Simulation summary

Mg1 O4 Sn3 [I4mm, #107] / vdW-DF-C09 / mean electron effective mass 0.31 electron masses
PAsO4 [Pnma], sheet, 2 layers / PBEsol+D3(BJ) (remark: doubtful) / mean electron effective mass 1.80 electron masses
Mo1 O8 V2 [Cm, #8], sheet, 1L / DFT-LDA / mean electron effective mass 0.92 electron masses
Al1 Ga2 In1 O6 [Cm, #8] / r2SCAN meta-GGA / mean electron effective mass 0.27 electron masses
I1 P1 Zn2 [R3m, #160], sheet, N = 4 layers / PBE+D3(BJ) / mean electron effective mass 0.17 electron masses
Al1 B1 K2 O6 Zr1 [R3m, #160] / DFT (PBEsol) / mean electron effective mass 0.51 electron masses
Cd1 S2 Se4 Zn5 [R3, #146] / DFT (PBE) / mean electron effective mass 0.12 electron masses
Ag4 K1 Na1 S3 [Cm, #8] / r2SCAN meta-GGA (remark: doubtful: the gap is so narrow that the bands may be inverted) / mean electron effective mass 0.20 electron masses
Mo1 O8 Pb2 W1 [I-4, #82] / DFT (PBEsol) / mean electron effective mass 1.02 electron masses
Ge2 Hf1 O8 Zr1 [Cm, #8] / r2SCAN meta-GGA / mean electron effective mass 0.54 electron masses
Cl2 K1 Na1 [Cmcm, #63] / DFT-LDA / mean electron effective mass 0.43 electron masses
PtSe2O5 [C2/c] / PW91 / mean electron effective mass 1.68 electron masses
K4BrCl3 [Im-3m] / r²SCAN+D4 / mean electron effective mass 0.39 electron masses
Hf1 O6 Si2 [C2, #5] / MS2 / mean electron effective mass 0.53 electron masses
S2 Se1 Te1 Zn4 [Pm, #6] / r2SCAN meta-GGA / mean electron effective mass 0.18 electron masses
Janus SnSSe [P3m1], sheet, 3 layers / PBE+D3(BJ) / mean electron effective mass 0.36 electron masses